V2Co3Al (P4/mmm); AM05; net spin moment: 0.6 Bohr magnetons per atom
LaCoZn (P-6m2), at the lattice parameters of LaIrZn; r2SCAN+SOC (remark: doubtful: the cells may be in different spin or electronic states, so their differences needn't come from the stated change); net spin moment: 0.3 Bohr magnetons per atom
PrFeSi (P4/nmm); PBEsol+SOC; net spin moment: 0.6 Bohr magnetons per atom
CaNi4S6O2 (R-3m); HSE06; net spin moment: 0.2 Bohr magnetons per atom